Compound & Space group & Case & Functional & Median mean free path (MFP) of heat-conducting phonons [nm] & Median group velocity of heat-carrying phonons [km s⁻¹] & Median relaxation time of heat-carrying phonons [ps] \\
\hline
tin oxide Sn$_3$O$_4$ & P2$_1$/c, No. 14 & at 600 K & r2SCAN+rVV10 & 38 & 2.2 & 14 \\
BeCN$_2$ & I-4m2, No. 119 & at 300 K & r²SCAN & 38 & 6.0 & 6.6 \\
thorium ruthenium phosphide ThRu$_4$P$_{12}$ & Im-3, No. 204 & at 600 K & r²SCAN & 14 & 3.5 & 5.0 \\
HoCrTeO$_6$ & P-31c, No. 163 & at 300 K & r2SCAN+U & 59 & 3.0 & 18 \\
Sr2BiRuO6 & P21/c & at 300 K & r²SCAN & 2.1 & 1.9 & 1.4 \\
TmBi2O4Cl & P4/mmm & at 300 K & r²SCAN & 25 & 2.2 & 11 \\
Fe(IO$_3$)$_3$ & P6$_3$, No. 173 & at 600 K & r²SCAN & 7.7 & 1.8 & 3.8 \\
chromium hafnium tantalum oxide CrHfTaO$_6$ & P4$_2$nm, No. 102 & at 600 K & r2SCAN+U & 26 & 3.2 & 6.3 \\